First-principles data

- bixbyite In2O3 (Ia-3, no. 206), indium-site chromium, charge +2, spin 1/2, on the In site with 6 O at a mean 2.19 Å, about C2 symmetry, nucleus: In with 5 O at 2.14 to 2.17 Å, 3.47 Å from the atom with the most spin, mean of 2 alike: DD-PBE0 on HSE06 geometries quadrupole coupling eQVzz/h of ¹¹⁵In 252 MHz, net spin on the atom (in its Voronoi cell) 0.002 electrons